DFT results

When IrCs2Br5 in P4/mmm is calculated with WC, the near-Fermi-level density of states (DOS, window half-width ≈ 0.2 eV) is 1.035 states/eV per atom.
When In5N2Sb3 in Imm2 is calculated with DFT-PBEsol, the near-Fermi-level density of states (DOS, window half-width ≈ 0.2 eV) is 0.252 states/eV per atom.